Simulation summary

We ran r2SCAN on hR24-WB$_{3}$ and found that its volume per atom is 9 Å^3/atom.